{"formula": "La6ZnSb15", "sg": "Imm2, no. 44", "xc": "r²SCAN+rVV10", "average atomic basin volume of lanthanum from Bader analysis [Å^3]": 23.4, "average atomic basin volume of zinc from Bader analysis [Å^3]": 16.2, "average atomic basin volume of antimony from Bader analysis [Å^3]": 33.4}
{"formula": "SnPTe3", "sg": "Pc, no. 7", "xc": "r²SCAN+rVV10", "average atomic basin volume of tin from Bader analysis [Å^3]": 26.8, "average atomic basin volume of phosphorus from Bader analysis [Å^3]": 19.0, "average atomic basin volume of tellurium from Bader analysis [Å^3]": 37.1}
{"formula": "Mg5TiZn6", "sg": "Cmmm, no. 65", "xc": "r2SCAN meta-GGA", "average atomic basin volume of magnesium from Bader analysis [Å^3]": 6.3, "average atomic basin volume of titanium from Bader analysis [Å^3]": 12.7, "average atomic basin volume of zinc from Bader analysis [Å^3]": 26.3}
{"formula": "ScAgAl", "sg": "P-62m", "xc": "r2SCAN meta-GGA", "average atomic basin volume of scandium from Bader analysis [Å^3]": 11.8, "average atomic basin volume of silver from Bader analysis [Å^3]": 28.1, "average atomic basin volume of aluminum from Bader analysis [Å^3]": 16.0}
{"formula": "Nd(ClO4)3", "sg": "P63/m", "xc": "r2SCAN meta-GGA", "average atomic basin volume of neodymium from Bader analysis [Å^3]": 15.7, "average atomic basin volume of chlorine from Bader analysis [Å^3]": 5.2, "average atomic basin volume of oxygen from Bader analysis [Å^3]": 15.2}
{"formula": "FeNiRuAl", "sg": "F-43m, no. 216", "xc": "r2SCAN meta-GGA", "average atomic basin volume of iron from Bader analysis [Å^3]": 10.5, "average atomic basin volume of nickel from Bader analysis [Å^3]": 13.7, "average atomic basin volume of ruthenium from Bader analysis [Å^3]": 20.3, "average atomic basin volume of aluminum from Bader analysis [Å^3]": 5.6}
{"formula": "Pd3Au3InAl2", "sg": "P-62m, no. 189", "xc": "r2SCAN meta-GGA", "average atomic basin volume of palladium from Bader analysis [Å^3]": 18.1, "average atomic basin volume of gold from Bader analysis [Å^3]": 21.0, "average atomic basin volume of indium from Bader analysis [Å^3]": 14.5, "average atomic basin volume of aluminum from Bader analysis [Å^3]": 7.7}
{"formula": "ordered Zr0.5Ti1.5Pd", "sg": "P4mm, no. 99", "xc": "r2SCAN meta-GGA", "average atomic basin volume of zirconium from Bader analysis [Å^3]": 18.9, "average atomic basin volume of titanium from Bader analysis [Å^3]": 12.8, "average atomic basin volume of palladium from Bader analysis [Å^3]": 22.0}
{"formula": "UOs3B2", "sg": "P6/mmm, no. 191", "xc": "r2SCAN meta-GGA", "average atomic basin volume of uranium from Bader analysis [Å^3]": 17.9, "average atomic basin volume of osmium from Bader analysis [Å^3]": 15.7, "average atomic basin volume of boron from Bader analysis [Å^3]": 7.0}
{"formula": "Ti3NbIn2", "sg": "P-3m1, no. 164", "xc": "r2SCAN meta-GGA", "average atomic basin volume of titanium from Bader analysis [Å^3]": 12.7, "average atomic basin volume of niobium from Bader analysis [Å^3]": 22.4, "average atomic basin volume of indium from Bader analysis [Å^3]": 24.7}
{"formula": "Tb2MgPd2", "sg": "P4/mbm, no. 127", "xc": "r2SCAN meta-GGA", "average atomic basin volume of terbium from Bader analysis [Å^3]": 18.5, "average atomic basin volume of magnesium from Bader analysis [Å^3]": 12.4, "average atomic basin volume of palladium from Bader analysis [Å^3]": 30.8}
{"formula": "GdCuPb", "sg": "P63mc", "xc": "r2SCAN meta-GGA", "average atomic basin volume of gadolinium from Bader analysis [Å^3]": 19.0, "average atomic basin volume of copper from Bader analysis [Å^3]": 18.6, "average atomic basin volume of lead from Bader analysis [Å^3]": 30.9}
{"formula": "Mn2AsP", "sg": "Pmmn", "xc": "r2SCAN meta-GGA", "average atomic basin volume of manganese from Bader analysis [Å^3]": 10.8, "average atomic basin volume of arsenic from Bader analysis [Å^3]": 22.1, "average atomic basin volume of phosphorus from Bader analysis [Å^3]": 19.7}
{"formula": "Hf6In2N", "sg": "Fm-3m", "xc": "r2SCAN meta-GGA", "average atomic basin volume of hafnium from Bader analysis [Å^3]": 18.2, "average atomic basin volume of indium from Bader analysis [Å^3]": 26.8, "average atomic basin volume of nitrogen from Bader analysis [Å^3]": 12.4}
{"formula": "Ag2CoV2S6", "sg": "C2/m, no. 12", "xc": "r2SCAN meta-GGA", "average atomic basin volume of silver from Bader analysis [Å^3]": 25.5, "average atomic basin volume of cobalt from Bader analysis [Å^3]": 9.2, "average atomic basin volume of vanadium from Bader analysis [Å^3]": 9.1, "average atomic basin volume of sulfur from Bader analysis [Å^3]": 22.4}
{"formula": "FeTi2(PO4)3", "sg": "R-3c", "xc": "r²SCAN+U", "average atomic basin volume of iron from Bader analysis [Å^3]": 10.9, "average atomic basin volume of titanium from Bader analysis [Å^3]": 7.3, "average atomic basin volume of phosphorus from Bader analysis [Å^3]": 2.8, "average atomic basin volume of oxygen from Bader analysis [Å^3]": 15.4}
{"formula": "CaLa3Ir2", "sg": "Ibam, no. 72", "xc": "r2SCAN meta-GGA", "average atomic basin volume of calcium from Bader analysis [Å^3]": 19.1, "average atomic basin volume of lanthanum from Bader analysis [Å^3]": 26.5, "average atomic basin volume of iridium from Bader analysis [Å^3]": 40.8}
{"formula": "Ca2Cu7Ga3", "sg": "P2/m", "xc": "r2SCAN meta-GGA", "average atomic basin volume of calcium from Bader analysis [Å^3]": 13.3, "average atomic basin volume of copper from Bader analysis [Å^3]": 15.3, "average atomic basin volume of gallium from Bader analysis [Å^3]": 17.6}
{"formula": "BaSr2Cu3O6", "sg": "P4/mmm", "xc": "r²SCAN+U", "average atomic basin volume of barium from Bader analysis [Å^3]": 22.2, "average atomic basin volume of strontium from Bader analysis [Å^3]": 17.6, "average atomic basin volume of copper from Bader analysis [Å^3]": 14.6, "average atomic basin volume of oxygen from Bader analysis [Å^3]": 13.2}
{"formula": "Ga6Sn", "sg": "P4/nbm, no. 125", "xc": "r2SCAN meta-GGA", "average atomic basin volume of gallium from Bader analysis [Å^3]": 18.7, "average atomic basin volume of tin from Bader analysis [Å^3]": 25.3}
{"formula": "Nb3WTe7Se", "sg": "R3m, no. 160", "xc": "r²SCAN+rVV10", "average atomic basin volume of niobium from Bader analysis [Å^3]": 15.7, "average atomic basin volume of tungsten from Bader analysis [Å^3]": 16.8, "average atomic basin volume of tellurium from Bader analysis [Å^3]": 32.3, "average atomic basin volume of selenium from Bader analysis [Å^3]": 26.8}
{"formula": "La2Au3Ge", "sg": "Pmm2, no. 25", "xc": "r2SCAN meta-GGA", "average atomic basin volume of lanthanum from Bader analysis [Å^3]": 21.7, "average atomic basin volume of gold from Bader analysis [Å^3]": 26.1, "average atomic basin volume of germanium from Bader analysis [Å^3]": 22.4}
{"formula": "Rb2CoO4", "sg": "Pnma, no. 62", "xc": "r²SCAN+U", "average atomic basin volume of rubidium from Bader analysis [Å^3]": 24.9, "average atomic basin volume of cobalt from Bader analysis [Å^3]": 7.7, "average atomic basin volume of oxygen from Bader analysis [Å^3]": 17.3}
{"formula": "GdIrCu", "sg": "Imma, no. 74", "xc": "r2SCAN meta-GGA", "average atomic basin volume of gadolinium from Bader analysis [Å^3]": 16.2, "average atomic basin volume of iridium from Bader analysis [Å^3]": 21.7, "average atomic basin volume of copper from Bader analysis [Å^3]": 13.6}